According to LDA, SrHfO3 perovskite with 2 Bi on Sr sites and 1 strontium vacancy per 8 f.u. (lowest-energy configuration found, zero stress, space group Pm, pseudocubic axes a ≤ b ≤ c, single-domain response at 0 K and constant strain) (remark: the same calculation in r2SCAN+rVV10 missed its lab check; the cell is polar, so this may be a frozen ferroelectric's response) has a lowest principal static dielectric constant of 28.2, an intermediate principal static dielectric constant of 35.3 and a highest principal value of the static permittivity tensor of 40.9.
According to r2SCAN+rVV10 on rev-vdW-DF2 geometries, an ordered monolayer of the phosphonic acid C6H2F5O3P (R-PO(OH)2 → RPO3H* + ½ H2, R = pentafluorophenyl) on W(110) (clean surface) (4.04 molecules/nm², 2 per cell) (remark: not checked against measurements) has a ΔE_rxn per molecule (vs uncoated surface + gas, negative if favourable) of -3.44 eV and a bare-substrate work function of 5.02 eV.